amorphous HfO2 between TiN(001) electrodes with 5.2 more O per nm², N atom (bonded to 5 Ti at 2.08 to 2.13 Å; 3.2 Å from the defect's centre; in the electrode's outer plane) at Cl on O's site (2.3 Å into the amorphous HfO2 from the electrode's outer plane) in a stack | PBEsol ΔSCF on r²SCAN geometries (remark: atoms' shifts narrowly missed their lab check; one small model of the interface; the stack has a lower, rebuilt form) | nitrogen 1s photoelectron binding energy E_b below the Fermi level, calibrated to one experimental reference line: 396.87 eV | ΔBE of N 1s (reference: mean line inside the electrode, defect absent): -0.62 eV | initial-state term of the N 1s XPS chemical shift, measured from the mean peak position within the electrode of the model without the defect: -0.52 eV | screening term of ΔBE(N 1s) vs. avg. BE inside the electrode without the defect: -0.10 eV
hydroxylated (001) face of anatase-phase TiO₂ bearing 4.7 terminal OH groups per square nanometer, N atom (in C6H6N; bonded to H and C, and to Ti of the surface) of the adsorbed product of the step OH* + aniline → NHPh* + H2O, coverage 0.78 per nm² | PBEsol ΔSCF on r²SCAN+rVV10 geometries (remark: the real surface's full reconstruction is left out; the product may have lower forms) | N 1s core-electron binding energy (CEBE) from the adsorbate-free substrate's vacuum level on a scale anchored to one measured line: 403.04 eV
pristine Ru(0001), N atom (in C6H18N3Sn; bonded to 2 C and Sn) of reacted Sn(NMe2)4 (split into C6H18N3Sn (on Ru) and C2H6N (on Ru)), coverage 0.99 per nm² | RPBE ΔSCF on r²SCAN+rVV10 geometries (remark: its lab check passed, but had no case like this; other products may be lower; the hole is probably overscreened in this small cell; a charge-transfer final state, so the main line may lie higher) | binding energy of the N 1s photoemission line (zero at the Fermi level, calibrated using one measured line): 398.02 eV
(0001) surface of β-Si₃N₄ with NH₂ and NH coverages of 6.0 and 6.0 nm⁻², N atom (in C6H18HfN3; bonded to 2 C and Hf; one of 2 alike) of the adsorbed product of the step N-Hf(NEtMe)3* + NH3 → N-Hf(NH2)(NEtMe)2* + HNEtMe (earlier: Hf(NEtMe)4 binds at N-H and loses NEtMe as HNEtMe), coverage 0.67 per nm² | r²SCAN ΔSCF on r²SCAN+rVV10 geometries (remark: its lab check passed, but had no case like this; the product may have lower forms) | N 1s core-electron binding energy (CEBE) from the adsorbate-free substrate's vacuum level on a scale anchored to one measured line: 401.08 eV | E_B(N 1s) − E_B(substrate N 1s): 0.66 eV | N 1s core-level shift excluding final-state screening, relative to the same line of the substrate: 0.34 eV | final-state (screening) contribution to the N 1s binding energy shift from the substrate line: 0.32 eV
a-InGaZnO₄ functionalized with OH at 6.9 groups/nm², N atom (in C8H25N4Sn; bonded to H, 2 C and Sn; donating an H bond to O) of reacted Sn(NMe2)4 (turned into C8H25N4Sn (with H from the slab, on Ga and O)), coverage 0.86 per nm² | r²SCAN ΔSCF on r²SCAN+rVV10 geometries (remark: its lab check passed, but had no case like this; one small patch, and a learned potential made the glass; the surface is metastable, as it has a lower form; other products may be lower) | N 1s core-electron binding energy (CEBE) from the adsorbate-free substrate's vacuum level on a scale anchored to one measured line: 404.73 eV
a-SiO₂ functionalized with OH at 4.1 groups/nm², N atom (in C8H20HfN2; bonded to 2 C and Hf; one of 2 alike) of the adsorbed product of the step O-H* + O-Hf(NEt2)3* → (O)2Hf(NEt2)2* + HNEt2 (earlier: Hf(NEt2)4 binds at O-H and loses NEt2 as HNEt2), coverage 0.69 per nm² | HSE06 ΔSCF on r²SCAN+rVV10 geometries (remark: its lab check passed, but had no case like this; one small patch, and a learned potential made the glass; the surface is metastable, as it has a lower form; the product may have lower forms) | N 1s core-electron binding energy (CEBE) from the adsorbate-free substrate's vacuum level on a scale anchored to one measured line: 402.79 eV
pristine Al(111), N atom (bonded to 2 C and Si, and to Al of the surface) of intact adsorbed SiMe3(NMe2), coverage 0.91 per nm² | RPBE ΔSCF on r²SCAN+rVV10 geometries (remark: its lab check passed, but had no case like this; the hole is probably overscreened in this small cell) | binding energy of the N 1s photoemission line (zero at the Fermi level, calibrated using one measured line): 400.09 eV
bare α-Al₂O₃ (0001) substrate, N atom (bonded to 3 H, and to Al of the surface) of intact adsorbed NH3, coverage 0.73 per nm² | r²SCAN ΔSCF on r²SCAN+rVV10 geometries | N 1s core-electron binding energy (CEBE) from the adsorbate-free substrate's vacuum level on a scale anchored to one measured line: 407.36 eV
bare TiN (100) substrate, surface N atom (bonded to 5 Ti, and to Hf of the adsorbate; level with the adsorbate-free surface's top heavy atom) beside intact adsorbed HfF4, coverage 0.86 per nm² | PBEsol ΔSCF on r²SCAN+rVV10 geometries (remark: its lab check passed, but had no case like this) | binding energy of the N 1s photoemission line (zero at the Fermi level, calibrated using one measured line): 397.88 eV | E_B(N 1s) − E_B(substrate N 1s): 0.45 eV
a-HfO₂ functionalized with OH at 6.7 groups/nm², N atom (bonded to 2 C) of intact adsorbed 1,2,4-triazole, coverage 0.84 per nm² | PBEsol ΔSCF on r²SCAN+rVV10 geometries (remark: its lab check passed, but had no case like this; one small patch, and a learned potential made the glass) | N 1s core-electron binding energy (CEBE) from the adsorbate-free substrate's vacuum level on a scale anchored to one measured line: 404.18 eV
AlN(10-10) surface with every topmost Al capped by one NH₂ and every topmost N by one H, surface N atom (bonded to 2 H and Al, and to Mo of the adsorbate; 0.1 Å above the adsorbate-free surface's top heavy atom) beside the adsorbed product of the step N-H* + MoO2Cl2 → N-MoO2Cl* + HCl, coverage 1.08 per nm² | r²SCAN ΔSCF on r²SCAN+rVV10 geometries (remark: its lab check passed, but had no case like this; the product may have lower forms) | N 1s core-electron binding energy (CEBE) from the adsorbate-free substrate's vacuum level on a scale anchored to one measured line: 402.74 eV | E_B(N 1s) − E_B(substrate N 1s): 1.88 eV | N 1s core-level shift excluding final-state screening, relative to the same line of the substrate: 1.04 eV | final-state (screening) contribution to the N 1s binding energy shift from the substrate line: 0.84 eV
bare Rh(111), N atom (bonded to 2 C and Zr) of intact adsorbed Zr(NMe2)4, coverage 1.01 per nm² | PBEsol ΔSCF on r²SCAN+rVV10 geometries (remark: its lab check passed, but had no case like this; the hole is probably overscreened in this small cell; a charge-transfer final state, so the main line may lie higher) | binding energy of the N 1s photoemission line (zero at the Fermi level, calibrated using one measured line): 397.94 eV